Computed values

We ran vdW-DF-cx on a (101) slab of Ta-Nb-Pt compound Ta5Nb4Pt [P4/mmm, tetragonal] (9.6 Å thick film) and found that its theoretical electronic band gap is 0.00 eV. We ran DFT (r2SCAN) on the (101) surface of V5MnRu4 [P4/mmm] (11.5 Å film) and found that its average nearest-neighbor distance is 2.463 Å, its film thickness (nucleus to nucleus) is 10.63 Å and its shortest interatomic contact is 2.266 Å.